Computed values

formula, space group, case, functional, result
Y2FeZnC, "P4/mmm, No. 123", "Cu_Fe center, on 1 of 6 sublattice sites", WC, density of states within about 0.4 eV of the Fermi level 0.562 states/eV per atom
La5Pb3Sb, "P63/mcm, No. 193", "Sn_Pb center, 8.33% Sn-doped", PBEsol, density of states within about 0.4 eV of the Fermi level 0.994 states/eV per atom
Hf2FeCu, "Fm-3m, No. 225", -, PBEsol, density of states within about 0.4 eV of the Fermi level 0.742 states/eV per atom; spin polarisation near the Fermi level 8.72 %; largest spin moment on one atom 0.539 μB
RhNiCu2Al4, Amm2, "neutral Rh vacancy, 32-atom cell", OFR2, density of states within about 0.4 eV of the Fermi level 0.295 states/eV per atom